We ran DFT-r2SCAN on PdMoHf2 (Fm-3m) and found that its density is 13.02 g/cm³, its energy above competing phases is 46 meV/atom, its cohesive energy is 6.02 eV/atom and its states at Fermi level is 0.39 per eV per atom.

We ran r2SCAN+rVV10 on In2MgS4 (P4_122) and found that its density is 4.12 g/cm³, its energy above competing phases is -6 meV/atom and its cohesive energy is 3.83 eV/atom. Experiment gives In2MgS4 (spinel, Fd-3m) a density of 4.132 g/cm³ (X-ray density).

When NiSr2Si (Pmmn) is calculated with DFT-r2SCAN, the density is 4.05 g/cm³, the energy above competing phases is 88 meV/atom, the cohesive energy is 3.56 eV/atom and the states at Fermi level is 0.42 per eV per atom.

We ran r2SCAN+rVV10 on Sb2TeSe2 (R3m) and found that its density is 6.03 g/cm³, its energy above competing phases is 10 meV/atom and its cohesive energy is 2.91 eV/atom.

When Li2SrSiSe4 (I-42m) is calculated with DFT-r2SCAN, the density is 3.90 g/cm³, the energy above competing phases is -22 meV/atom and the cohesive energy is 3.86 eV/atom.

When Pd4Li3Sb (I4/mmm) is calculated with DFT-r2SCAN, the density is 8.19 g/cm³, the energy above competing phases is 7 meV/atom, the cohesive energy is 3.49 eV/atom and the states at Fermi level is 0.28 per eV per atom.

We ran DFT-r2SCAN on Ti5Ga2N3 (R-3m) and found that its density is 5.72 g/cm³, its energy above competing phases is 13 meV/atom, its cohesive energy is 5.79 eV/atom and its states at Fermi level is 0.56 per eV per atom.

We ran r2SCAN+rVV10 on ScBiS3 (Pnma) and found that its density is 5.01 g/cm³, its energy above competing phases is 8 meV/atom and its cohesive energy is 4.52 eV/atom.

We ran DFT-r2SCAN on Pd5P2 (C2/c) and found that its density is 9.46 g/cm³, its energy above competing phases is 16 meV/atom, its cohesive energy is 4.39 eV/atom and its states at Fermi level is 0.28 per eV per atom.

When TiCrSi4 (P2) is calculated with DFT-r2SCAN, the density is 4.58 g/cm³, the energy above competing phases is 71 meV/atom, the cohesive energy is 4.81 eV/atom and the states at Fermi level is 0.33 per eV per atom.

When Ta7Cu3O19 (P6_3/m) is calculated with r2SCAN+rVV10, the density is 8.68 g/cm³, the energy above competing phases is 19 meV/atom and the cohesive energy is 7.02 eV/atom.

We ran r2SCAN+rVV10 on SF6 (C2/m) and found that its density is 2.95 g/cm³, its energy above competing phases is -654 meV/atom and its cohesive energy is 3.11 eV/atom. In experiments on SF6 (phase not stated), the density is 2.51 g/cm³ (solid).

We ran DFT-r2SCAN on B2 RhGd and found that its density is 10.55 g/cm³, its energy above competing phases is -44 meV/atom, its cohesive energy is 5.51 eV/atom and its states at Fermi level is 0.40 per eV per atom.

We ran r2SCAN+U on V3Sr2O9 (Cc) and found that its density is 4.23 g/cm³ and its energy above competing phases is -6 meV/atom.

We ran r2SCAN+rVV10 on BeCd3S4 (I-42m) and found that its density is 4.52 g/cm³, its energy above competing phases is 27 meV/atom and its cohesive energy is 3.39 eV/atom.

When Ni4Mn (I4/m) is calculated with DFT-r2SCAN, the density is 8.67 g/cm³, the energy above competing phases is 53 meV/atom, the cohesive energy is 4.46 eV/atom and the states at Fermi level is 0.72 per eV per atom.

We ran DFT-r2SCAN on Ca2Si3O8 (C2/m) and found that its density is 3.60 g/cm³, its energy above competing phases is 159 meV/atom and its cohesive energy is 6.20 eV/atom.

We ran r2SCAN+rVV10 on Cs4V2O7 (C2/m) and found that its density is 4.49 g/cm³, its energy above competing phases is -13 meV/atom and its cohesive energy is 5.04 eV/atom.

When Mn3Co2O8 (Pmn2_1) is calculated with r2SCAN+U, the density is 5.18 g/cm³ and the energy above competing phases is -9 meV/atom. Measurements on it find a density of 5.13 g/cm³ (orthorhombic).

We ran DFT-r2SCAN on Mo2RuSe4 (P-1) and found that its density is 6.64 g/cm³, its energy above competing phases is -33 meV/atom and its cohesive energy is 4.63 eV/atom.

We ran DFT-r2SCAN on Al2CoSi2 (C2/m) and found that its density is 4.03 g/cm³, its energy above competing phases is 75 meV/atom, its cohesive energy is 4.46 eV/atom and its states at Fermi level is 0.26 per eV per atom.

We ran DFT-r2SCAN on Zn2Sr2As3 (C2/m) and found that its density is 5.25 g/cm³, its energy above competing phases is -2 meV/atom and its cohesive energy is 3.12 eV/atom.

When Ag2CaSi2 (I4/mmm) is calculated with DFT-r2SCAN, the density is 5.44 g/cm³, the energy above competing phases is 12 meV/atom, the cohesive energy is 3.73 eV/atom and the states at Fermi level is 0.26 per eV per atom.

When α-Pt2Si is calculated with DFT-PBEsol, the density is 15.14 g/cm³, the energy above competing phases is -75 meV/atom and the states at Fermi level is 0.25 per eV per atom. Experiment gives it a density of 15.196 g/cm³ (α, ZrH2 type, at 34 at.% Si, X-ray density).

When GaScN2 (Pmc2_1) is calculated with DFT-r2SCAN, the density is 4.63 g/cm³, the energy above competing phases is 200 meV/atom and the cohesive energy is 5.33 eV/atom.

When Zn3Na4S5 (Pnma) is calculated with DFT-r2SCAN, the density is 3.15 g/cm³, the energy above competing phases is -5 meV/atom and the cohesive energy is 3.11 eV/atom.

When In2Mg2S5 (P-3m1) is calculated with optB86b-vdW, the density is 3.61 g/cm³ and the energy above competing phases is 28 meV/atom.

We ran r2SCAN+rVV10 on Mg2HfN2 (P-3m1) and found that its density is 6.35 g/cm³, its energy above competing phases is 115 meV/atom, its cohesive energy is 5.26 eV/atom and its states at Fermi level is 0.18 per eV per atom.

We ran DFT-r2SCAN on RuCuO4 (P2/c) and found that its density is 6.31 g/cm³, its energy above competing phases is 14 meV/atom, its cohesive energy is 4.46 eV/atom and its states at Fermi level is 0.27 per eV per atom.

We ran DFT-r2SCAN on Ti2Sr2BaO7 (I4/mmm) and found that its density is 5.41 g/cm³, its energy above competing phases is 3 meV/atom and its cohesive energy is 6.28 eV/atom.

When SrVTeO6 (P312) is calculated with DFT-r2SCAN, the density is 4.87 g/cm³, the energy above competing phases is 22 meV/atom and the cohesive energy is 5.09 eV/atom.

We ran DFT-r2SCAN on OsLiGe4 (I4/mcm) and found that its density is 8.49 g/cm³, its energy above competing phases is 12 meV/atom, its cohesive energy is 4.32 eV/atom and its states at Fermi level is 0.30 per eV per atom.